{"compound": "Ag4Pd2InSb", "space_group": "Immm, orthorhombic", "method": "DFT (r2SCAN)", "mean bond length at the Pd site for 10-fold coordination [Å]": 2.888}